* CuPt-ordered InP₀.₅As₀.₅, -1.5% isotropic strain within the (0001) plane: PET-OMAD-S+D3(BJ) (machine-learned potential) (remark: without LO-TO splitting) highest zone-center phonon frequency 320 cm⁻¹